crystal	space group	functional	result
monoclinic Ag2Co8Ni	C2/m	DFT (PBEsol)	electronic density of states near the Fermi level (within about 0.4 eV) 0.987 states/eV per atom; spin polarisation in the vicinity of the Fermi level -65.78 %; maximum local spin moment 1.718 μ_B
orthorhombic CuInSbSe4	Imma	r2SCAN meta-GGA	electronic density of states near the Fermi level (within about 0.4 eV) 0.334 states/eV per atom; modulus of rigidity (Hill average) 22.65 GPa; VRH Young's modulus 60.77 GPa; Poisson's ratio (Voigt–Reuss–Hill average) 0.341; speed of sound (longitudinal, polycrystalline) 3.983 km/s; transverse elastic wave velocity in the polycrystal 1.954 km/s
monoclinic V4Mn5O12	C2/c	mBEEF	electronic density of states near the Fermi level (within about 0.4 eV) 0.318 states/eV per atom; spin polarisation in the vicinity of the Fermi level 99.99 %; maximum local spin moment 4.455 μ_B
tetragonal Pd6AlSb	P4/mmm	HSE06 hybrid DFT	electronic density of states near the Fermi level (within about 0.4 eV) 0.260 states/eV per atom